DFT results

Calculations on gaseous InMe3(NMe3) (name: trimethyl(trimethylamine)indium) with ωB97M-V//ωB97X-D3(BJ) (remark: the ion is at best metastable) yield a ⟨r²⟩^(1/2) of the extra electron's orbital in the dissociated anion of 2.3 angstrom.